Crystal; Symmetry; Functional; Magnetic moment [μB/atom]
Li2Be2O3; P43212, tetragonal; r²SCAN; 0.00